DFT results

Within r²SCAN+rVV10, tetragonal La$_4$Sb$_2$Te [#122] is found to have a wavelength (dip in reflectance) of 590 nm and a reflectance (dip in reflectance) of 20 %.
LaInGa [Imma] was studied in DFT (r2SCAN), where its wavelength (dip in reflectance) equals 520 nm and its reflectance (dip in reflectance) equals 44 %.